SiH3CH3 coadsorbed with a pre-existing Cp adlayer (1.9 per nm²) on Ni/Si-terminated NiSi(111), 1.54 nm² of surface per periodic cell; rev-vdW-DF2 (remark: an adsorbed state may be short-lived); adsorbate net charge from Bader charge analysis -0.03 e; adsorbate-induced work function change 0.16 eV; highest harmonic vibrational frequency of the adsorbate 3020 cm⁻¹
CH3 adsorbed on I-precovered Mo(321) with 6.3 I atoms per nm², 1.11 nm² of surface per periodic cell; rev-vdW-DF2; adsorbate net charge from Bader charge analysis -0.45 e; adsorbate-induced work function change 0.11 eV; highest harmonic vibrational frequency of the adsorbate 3017 cm⁻¹
O3/zb-ZnS(110) (clean), intact molecule, surface coverage 0.82 nm^-2; r2SCAN+rVV10 (remark: at best metastable, as a reacted form is lower in r2SCAN+rVV10); Q_Bader(adsorbate), net -0.38 e; vacuum-level change caused by the adsorbate 0.04 eV
CH3CCH3 on the (101) face of Al/Cu-terminated θ-CuAl2; rev-vdW-DF2; adsorbate net charge from Bader charge analysis -0.82 e; ΔΦ upon adsorption (1 adsorbate per 1.41 nm²) -0.13 eV; highest harmonic vibrational frequency of the adsorbate 2956 cm⁻¹